{"formula": "Br5CaTi", "sg": "C2/c", "xc": "HISS", "hole effective mass (harmonic mean over directions) [m₀]": 1.862, "maximum site-projected spin moment [μB]": 0.920}
{"formula": "S4TeZn5", "sg": "I-4", "xc": "r²SCAN", "hole effective mass (harmonic mean over directions) [m₀]": 0.413}
{"formula": "F6InNaSn", "sg": "P312", "xc": "r²SCAN", "hole effective mass (harmonic mean over directions) [m₀]": 1.521}
{"formula": "SSeW", "sg": "P3m1", "xc": "r2SCAN+D3(BJ)", "hole effective mass (harmonic mean over directions) [m₀]": 0.834}
{"formula": "C20H16Br2", "sg": "P-1", "case": "at 6 GPa", "xc": "vdW-DF2", "hole effective mass (harmonic mean over directions) [m₀]": 1.840}
{"formula": "Al8P5Sb3", "sg": "Amm2", "xc": "mBJ", "hole effective mass (harmonic mean over directions) [m₀]": 0.405}
{"formula": "CaO3Sn", "sg": "R-3", "case": "+0.75% shear strain between [0001] and [1-100]", "xc": "GLLB-SC", "remark": "doubtful", "hole effective mass (harmonic mean over directions) [m₀]": 2.652}
{"formula": "AsBrC", "sg": "R3m", "xc": "LDA", "hole effective mass (harmonic mean over directions) [m₀]": 0.706, "elastic stiffness constant C11 [GPa]": 15.76, "elastic stiffness constant C12 [GPa]": 9.16, "elastic stiffness constant C13 [GPa]": -0.11, "elastic stiffness constant C33 [GPa]": 60.01}